Formula, Symmetry, Case, Theory, Bandgap of the input band structure (HSE06 with SOC) [eV]
Ge2SSe, No. 26, "temperature: 900, bands: hse06, carriers: electrons, doping: 19", r2SCAN's bands fitted to HSE06's (with spin-orbit coupling), 1.51